Simulation summary

| Formula | Space group | System | Method | Remark | Result |
|---|---|---|---|---|---|
| fluorite-type CoSi2 | Fm-3m | dilute Nb solute | r2SCAN meta-GGA | it replaces Si | heat of solution ΔH<sub>sol</sub> at the solubility limit 1.58 eV; ΔV 8.9 Å³ per solute atom |
| CaPtAl | Pnma | dilute Au solute | r2SCAN meta-GGA | it replaces Pt | heat of solution ΔH<sub>sol</sub> at the solubility limit 0.10 eV; ΔV 4.5 Å³ per solute atom |
| ErCd<sub>3</sub> | Cmcm | dilute Al impurity | r2SCAN meta-GGA | it replaces Cd | heat of solution ΔH<sub>sol</sub> at the solubility limit 0.29 eV; ΔV -5.0 Å³ per solute atom |
| AlB2-type MnB<sub>2</sub> | - | dilute Ti<sub>Mn</sub> | r2SCAN meta-GGA | - | heat of solution ΔH<sub>sol</sub> at the solubility limit 0.74 eV; ΔV 2.1 Å³ per solute atom |
| Pd<sub>3</sub>Te<sub>2</sub> | Cmcm | dilute Si impurity | r2SCAN meta-GGA | it replaces Te | heat of solution ΔH<sub>sol</sub> at the solubility limit 0.51 eV; ΔV -10.1 Å³ per solute atom |
| Hf<sub>2</sub>C | Fd-3m | dilute Cr impurity | r2SCAN meta-GGA | it replaces Hf | heat of solution ΔH<sub>sol</sub> at the solubility limit 2.00 eV; ΔV -5.4 Å³ per solute atom; magnetic moment of the solute atom 2.3 μB |
| antiperovskite Sc<sub>3</sub>SnC | - | dilute Mg impurity | r2SCAN meta-GGA | it replaces Sn | heat of solution ΔH<sub>sol</sub> at the solubility limit -0.25 eV; ΔV 4.4 Å³ per solute atom; strongest solute–vacancy binding energy among neighboring sites -0.38 eV |
| Co2Al5 | P63/mmc | dilute Si solute | r2SCAN meta-GGA | it replaces Al | heat of solution ΔH<sub>sol</sub> at the solubility limit 0.03 eV; ΔV -4.1 Å³ per solute atom |